First-principles data

## magnesium aluminate spinel (No. 227), (110) surface
r2SCAN results
surface energy σ: 2.62 J m-2
experiment: MgAl2O4 (spinel, Fd-3m): mean surface energy = 1.8 J/m² (surface enthalpy, derived indirectly, oxide melt solution calorimetry)